First-principles data

Au on Si's site next to interstitial vanadium (V, which isn't a vacancy) in diamond cubic Si (Fd-3m) (charge 0, spin 1, about C3v symmetry, nucleus: Si with 3 Si at 2.34 to 2.41 Å, 1 Au at 2.44 Å and 1 V at 2.74 Å, 2.74 Å from the atom with the most spin, mean of 3 alike) was studied in DD-PBE0 on HSE06 geometries (remark: the isotropic part lacks core polarization), where its ²⁹Si isotropic hf coupling (Axx + Ayy + Azz)/3 equals 24.1 MHz and its anisotropic part b of the silicon-29 hyperfine interaction (where A∥ = a + 2b) equals 3.23 MHz.
The Be–Al complex (Be_Si–Al_Si) in 4H-silicon carbide (4H polytype, charge -1, spin 1, on the hexagonal site of Si and the hexagonal site of Si, about C1 symmetry, nucleus: Si with 4 C at 1.86 to 1.90 Å, 1.86 Å from the atom with the most spin) was studied in HSE06 (remark: the ground state is unsure; the isotropic part lacks core polarization), where its ²⁹Si isotropic hf coupling (Axx + Ayy + Azz)/3 equals 13.4 MHz and its anisotropic part b of the silicon-29 hyperfine interaction (where A∥ = a + 2b) equals -0.61 MHz.
Within HSE06, the Si–Mg complex (Si_N–Mg_Si) in β-silicon nitride (charge -2, spin 1/2, on the N site with 3 Si at a mean 1.74 Å, about Cs symmetry, nucleus: Si with 2 Si at 2.21 Å and 1 Mg at 2.46 Å, part of the defect and with the most spin) (remark: the isotropic part lacks core polarization) is found to have a ²⁹Si isotropic hf coupling (Axx + Ayy + Azz)/3 of -51.3 MHz and an anisotropic part b of the silicon-29 hyperfine interaction (where A∥ = a + 2b) of -72.1 MHz.